Computed values

We ran r2SCAN on CaPt2GaSn in P4/nmm and found that its PDOS(E$_F$) of calcium 3d orbitals per eV per atom of Ca is 0.42, its PDOS(E$_F$) of platinum 5d orbitals per eV per atom of Pt is 0.46, its PDOS(E$_F$) of gallium 4s orbitals per eV per atom of Ga is 0.050, its PDOS(E$_F$) of gallium 4p orbitals per eV per atom of Ga is 0.57, its PDOS(E$_F$) of tin 5s orbitals per eV per atom of Sn is 0.051 and its PDOS(E$_F$) of tin 5p orbitals per eV per atom of Sn is 0.53.
We ran r2SCAN on EuRu$_2$Ge$_2$ in No. 139 and found that its modulus of rigidity (G) is 60.2 GPa, its Young's modulus E is 152 GPa, its Poisson's ratio ν is 0.26, its density is 8.96 g/cm^3, its B is 105 GPa and its A^U is 0.23.
We ran r2SCAN on Sr2MgIn4Al3 in P-4m2 and found that its avg. Bader charge (Sr) is 1.37 e, its avg. Bader charge (Mg) is 1.43 e, its avg. Bader charge (In) is -1.27 e and its avg. Bader charge (Al) is 0.30 e.
When Nb$_6$AlSn in No. 38 is calculated with r2SCAN, the 5p orbital population per Sn atom (occupied states) is 2.9 and the band center ε_5p − E$_F$ of occupied Sn states is -3.41 eV.
We ran r2SCAN on Zr2CrNiIr2Al2 in P-4m2 and found that its size of the Cr NMR quadrupolar coupling C$_Q$ is 1.89 MHz, its highest-frequency Cr NQR line is 0.943 MHz, its EFG tensor eigenvalue V$_{zz}$ for Ni is -6.34 ×10²¹ V/m², its Ni-site field-gradient asymmetry parameter is 0.00, its size of the Ni NMR quadrupolar coupling C$_Q$ is 24.8 MHz and its highest-frequency Ni NQR line is 12.4 MHz.
We ran r2SCAN+rVV10 on HgSnCl$_4$ in No. 15 and found that its effective mass of electrons is 0.75 m₀.
When Cu2CrSiS4 in I-42m is calculated with r2SCAN, the occupied S 3p band center relative to the valence band maximum is -4.59 eV.
We ran r2SCAN on BaRhGe$_2$ in No. 63 and found that its mean atomic volume is 22.8 Å3/atom.
When G-phase Sc$_6$Ni$_7$Al$_{16}$ is calculated with r2SCAN, the magnetization M is 0.07 μB/atom.
We ran r2SCAN on La2MnIr3P4 in P-4m2 and found that its DOS at the Fermi level (SOC included) is 0.33 per eV per atom and its atomisation energy per atom including spin-orbit effects is 5.48 eV per atom.
We ran r2SCAN+rVV10 on Ac3NCl6 in P-1 and found that its formation energy per atom is -2.71 eV per atom.
When V2Mo8Al in C2/m is calculated with r2SCAN, the C$_{46}$ is -12.8 GPa.
When Tb$_3$Ni$_6$Ga$_2$ in No. 229 is calculated with r2SCAN, the CIE 1976 lightness is 85, the color coordinate a* is -3, the b* is 13 and the CIELAB chroma C* is 14.
We ran r2SCAN on Ba$_2$PuRuO$_6$ in No. 225 and found that its Pu-site μ$_{spin}$ magnitude (incl. SOC) is 3.23 μB, its Ru-site μ$_{spin}$ magnitude (incl. SOC) is 1.03 μB and its net μ$_{spin}$ (SOC) is 1.86 μB per formula unit.
We ran r2SCAN on ZrNb$_2$ in No. 194 and found that its avg. Bader charge (Zr) is 1.13 e and its avg. Bader charge (Nb) is -0.57 e.
We ran r2SCAN on HgZnP2O7 in C2 and found that its electron effective mass along a direction 18° from [101] is 0.44 m₀, its electron mass parallel to the b-axis is 0.48 m₀ and its electron effective mass along a direction 4° from [10$\bar{1}$] is 0.64 m₀.